Simulation summary

Ca2Au4Zn5 in Fmmm was studied in r²SCAN, where its CIE 1976 lightness equals 82, its CIELAB a* (+ red, − green) equals 1, its CIELAB yellow-blue coordinate b* equals 2 and its C* equals 2. Sc7S in Cmcm was studied in r²SCAN, where its net magnetization equals 0.22 μB per atom. Within r2SCAN+rVV10, BaYbCdSb2 in Cmc2_1 is found to have a volume of 32.2 Å³ per atom. Within r²SCAN, Ba2GdTaO6 in C2/m is found to have a magnitude of the spin contribution to the gadolinium magnetic moment in the presence of SOC of 6.81 μB and a total spin magnetic moment with spin-orbit coupling of 6.97 μB per formula unit. RhAsO4 in Cmmm was studied in r²SCAN, where its density equals 6.75 g cm⁻³. Within r2SCAN+U, NiO in Fm-3m is found to have a valence-band separation E_v1 − E_v2 within the VBM spin channel of 0.00 eV. KLaZnS3 in Pnma was studied in r²SCAN, where its size of the La NMR quadrupolar coupling C_Q equals 34.4 MHz, its highest La NQR frequency equals 6.88 MHz, its V_zz at the Zn nucleus equals -3.49 ×10²¹ V/m², its Zn-site field-gradient asymmetry parameter equals 0.98, its size of the Zn NMR quadrupolar coupling C_Q equals 10.3 MHz and its highest Zn NQR frequency equals 2.74 MHz. C13H21Cl2Ir in P-1 was studied in r2SCAN+rVV10, where its mean atoms-in-molecules (AIM) charge on Ir equals 0.82 e, its mean atoms-in-molecules (AIM) charge on C equals -0.03 e, its mean atoms-in-molecules (AIM) charge on H equals 0.03 e and its mean atoms-in-molecules (AIM) charge on Cl equals -0.55 e. Within r²SCAN, La2CuTi3O10 in I-4m2 is found to have an ab-plane effective electron mass of 3.9 m_e. Mg2Ag2Ga in Cmc2_1 was studied in r²SCAN, where its mean atoms-in-molecules (AIM) charge on Mg equals 1.53 e, its mean atoms-in-molecules (AIM) charge on Ag equals -1.16 e and its mean atoms-in-molecules (AIM) charge on Ga equals -0.74 e. CoNi5 in Cmmm was studied in r²SCAN, where its nearest-neighbour Co–Ni distance equals 2.45 Å and its Ni–Ni nearest-neighbor distance equals 2.45 Å. Within r²SCAN, LaPt2Zn3 in C2/m is found to have a mean La Bader volume of 21.8 Å^3, a mean Pt Bader volume of 25.1 Å^3 and a mean Zn Bader volume of 13.7 Å^3.